First-principles data

| compound | symmetry | case | method | workfunction [eV] |
|---|---|---|---|---|
| Mg$_{3}$Y$_{2}$Cu (10-10) | P6$_{3}$/mmc | slab thickness = 10.2 Å | SG4 | 3.27 |
| MgMnAu$_{2}$ | - | (110) surface slab, approx. thickness 9 Å, Zn instead of the outermost Mg | DFT (PBEsol) | 4.56 |